Computed values

| crystal | space group | theory | remark | highest phonon wavenumber at q = 0 (without LO–TO splitting) [cm-1] |
|---|---|---|---|---|
| Ti5Te | C2/m | r²SCAN | without LO-TO splitting | 274 |